Computed values

Q: What does HSE06+D3 give for wurtzite-stannite CdCu<sub>2</sub>GeS<sub>4</sub>?
A: The enthalpy of formation is -0.52 eV/atom.

Q: What does DFT-r2SCAN give for Sc6Rh2Sn (Immm)?
A: The enthalpy of formation is -0.69 eV/atom.